Simulation summary

HSE06 run on Sn on In's site with added H near the interface of amorphous Al2O3 on bixbyite In2O3(001), 3.7 Å into the bixbyite In2O3 from interface 1 (remark: one site in one model) finished: net spin moment (charge state +2) = 0.00 μB
HSE06 run on an O vacancy with added H near the interface of amorphous HfO2 on amorphous InGa3Zn2O8, 0.1 Å into the amorphous HfO2 from interface 2 (remark: one site in one model; the passivant doesn't stay bonded at the defect) finished: net spin moment (charge state +3) = 0.00 μB, length of the H atom's shortest bond, to O (charge state +3) = 1.016 Å, intrinsic atomic orbital (IAO) charge of the H atom (charge state +3) = 0.34 e
HSE06 run on a Ge dangling bond (backed by three Ge) near the interface of HfO2 on Ge(001), 0.6 Å into the Ge from interface 2, the lower (001) face of Ge against HfO2 (remark: one site in one model) finished: net spin moment (charge state -1) = 0.00 μB, length of the Ge atom's shortest bond, to Ge (charge state -1) = 2.511 Å, intrinsic atomic orbital (IAO) charge of the Ge atom (charge state -1) = -0.16 e
HSE06 run on Si vacancy near the SiO2/Si(110) interface, 8.6 Å into the Si from interface 1, at a site bonded to 4 Si (remark: one site in one model) finished: net spin moment (charge state -2) = 0.00 μB, shortest distance across the vacancy, Si-Si (charge state -2) = 2.59 Å